* gaseous Ru(acac)(CO), name: (acetylacetonato)(carbonyl)ruthenium: binary-encounter-Bethe (BEB) theory on G0W0 levels//ωB97X-D3(BJ) (remark: not checked against measurements) total EI cross section (8 eV) 0.0369 Å², total EI cross section (10 eV) 1.02 Å², total EI cross section (12 eV) 2.38 Å², total EI cross section (15 eV) 4.77 Å², total EI cross section (20 eV) 10.1 Å², total EI cross section (30 eV) 17.8 Å²
* gaseous Zn(NEtMe), name: (ethylmethylamido)zinc: binary-encounter-Bethe (BEB) theory on Hartree-Fock orbitals with an ωB97M-V threshold (remark: not checked against measurements) total EI cross section (8 eV) 0.132 Å², total EI cross section (10 eV) 0.897 Å², total EI cross section (12 eV) 1.60 Å², total EI cross section (15 eV) 2.91 Å²
* gaseous RuH(CO)4, name: tetracarbonylhydridoruthenium: binary-encounter-Bethe (BEB) theory on G0W0 levels//ωB97X-D3(BJ) (remark: not checked against measurements) total EI cross section (8 eV) 0.0322 Å², total EI cross section (10 eV) 0.243 Å², total EI cross section (12 eV) 1.02 Å², total EI cross section (15 eV) 2.31 Å², total EI cross section (20 eV) 5.43 Å², total EI cross section (30 eV) 11.0 Å²
* gaseous InMe(acac), name: (acetylacetonato)(methyl)indium: binary-encounter-Bethe (BEB) theory on G0W0 levels//ωB97X-D3(BJ) (remark: not checked against measurements) total EI cross section (8 eV) 0.145 Å², total EI cross section (10 eV) 0.672 Å², total EI cross section (12 eV) 1.66 Å², total EI cross section (15 eV) 3.78 Å², total EI cross section (20 eV) 8.65 Å², total EI cross section (30 eV) 15.8 Å²